Simulation summary

r²SCAN run on Si1 Ti1 (space group Pnma), interstitial I atom, most stable configuration, I on the site of a displaced Si atom, 7 Ti and 4 Si neighboring I, host Si left off lattice positions finished: minimum I-Ti distance = 2.60 Å, minimum I-Si distance = 2.74 Å, distance from I to the nearest ideal Si lattice site (vacant) = 0.21 Å